Calculated properties

[r2SCAN meta-GGA] KO8S2Sc in C2/m, monoclinic: formation energy = -2.21 eV/atom
[r2SCAN meta-GGA] Na4Li5(BO3)3 in C2/c: formation energy = -2.31 eV/atom
[r2SCAN+U] Eu2GdO6U in Fm-3m, cubic: formation energy = -3.34 eV/atom
[r2SCAN meta-GGA] HfZr3 in Pmm2, orthorhombic: formation energy = 0.01 eV/atom
[r2SCAN+rVV10] C15H16N5O3 in P-1, triclinic: formation energy = -0.13 eV/atom
[r2SCAN+rVV10] AmRa2S6 in P42/nmc, tetragonal: formation energy = -1.64 eV/atom
[r2SCAN+rVV10] Br5I2Ta in I4mm, tetragonal: formation energy = -0.67 eV/atom
[r2SCAN meta-GGA] Au5Pt in C2/m, monoclinic: formation energy = 0.01 eV/atom
[r2SCAN+rVV10] C22H10Cl6 in P-1, triclinic: formation energy = -0.04 eV/atom
[r2SCAN+rVV10] C24H34Cl4N2O4Ti in P-1, triclinic: formation energy = -0.34 eV/atom
[r2SCAN+rVV10] C16H15NO5 in P21, monoclinic: formation energy = -0.23 eV/atom
[r2SCAN meta-GGA] IrPd2Rh5 in I4/mmm, tetragonal: formation energy = 0.03 eV/atom
[r2SCAN+U] Co3Cs2F8 in C2/m, monoclinic: formation energy = -2.54 eV/atom
[r2SCAN meta-GGA] AlCaNi in Pbcm, orthorhombic: formation energy = -0.38 eV/atom
[r2SCAN+U] NiO12P4 in P-1, triclinic: formation energy = -1.97 eV/atom
[r2SCAN meta-GGA] InMg3Sc4 in I4/mmm, tetragonal: formation energy = -0.20 eV/atom